formula & symmetry & method & Debye temperature derived from elastic moduli [K] \\
\hline
S$_5$SnSr$_4$ & I4/mmm & DFT (PBEsol) & 317.6 \\
AgBa$_2$P & R3m & DFT (LDA) & 170.7 \\
La$_2$O$_6$SnSr & R$\bar{3}$ & DFT (r2SCAN) & 377.8 \\
Ta3Nb3Pt2 & Pmm2 & DFT (PBEsol) & 331.7 \\